Computed values

According to r2SCAN+rVV10, CdInSbTe [R3m] has a rigidity modulus of 18 GPa and a modulus of elasticity of 47 GPa. According to r2SCAN, Ag3Sn5P6 [I-43m] has a mass density of 5.62 g cm⁻³ and a cohesive energy Ec of 3.27 eV/atom. According to r2SCAN, Li4ON2 [Imm2] has a compression modulus of 44 GPa. At the r2SCAN level, MgCdZn2As4 [P21] shows a rigidity modulus of 32 GPa and a modulus of elasticity of 83 GPa. At the r2SCAN level, Li4Al3Ge3Nb5O25 [P1, No. 1] shows an ε∞ of 4.26, a wavenumber of the softest optical phonon of 54 1/cm, a top of the phonon spectrum at Γ with the LO–TO correction applied of 1040 1/cm, a largest principal refractive index of 2.09 and a largest principal component of the Born dynamical charge on niobium of 9.46 e. At the r2SCAN level, MgZr3N [Pm-3m, No. 221] shows a mean atomic volume of 18.4 A^3/atom. At the r2SCAN level, Au6SnGe3Si6P12 [R3m, No. 160] shows a mean atomic volume of 19.0 A^3/atom. According to r2SCAN+U, InMoO2 [R-3m] has an E_f of -1.56 eV/atom. At the PBE0, of the electrons alone, at long wavelengths level, Ca2ZrTiSi2O10 [P-1, No. 2] shows an optical birefringence of 0.128 and an optical index n of 1.868. At the Meep, on r2SCAN level, Al3B5 [R-3m, No. 166] shows a wire-grid PER at 248 nm of 28.0 dB and a WGP transmittance at 248 nm of 45 %. According to r2SCAN, the (11-21) facet of β-divanadium nitride [P-31m, No. 162] has a surface energy γ of 2.44 J m-2. At the r2SCAN level, Mo3O8F2 [P1, No. 1] shows a compression modulus of 39 GPa. According to r2SCAN+rVV10, the (311) facet of CsTlBr3 [Fm-3m, No. 225] has a surface energy γ of 0.22 J m-2. At the r2SCAN, from the Fermi surface level, AgTe4 [R-3m, No. 166] shows an average plasma frequency (r2SCAN) of 6.45 eV. According to r2SCAN, from the Fermi surface, InSn2Se4 [R-3m] has an average plasma frequency (r2SCAN) of 3.11 eV. According to HSE06, on the structure from r2SCAN, Gd2Ni2O7 [Fd-3m] has an ion-clamped dielectric constant from the HSE06 hybrid functional of 9.15.